hybrid DFT (HSE06) predicts that the calcium cadmium niobium oxide CaCdNb4O12 in #12 (remark: doubtful: it includes the strain energy of another functional's geometry) has an energy relative to the composition-weighted average of CaNb2O6 and CdNb2O6 in their P-31m forms of 1.260 meV/atom.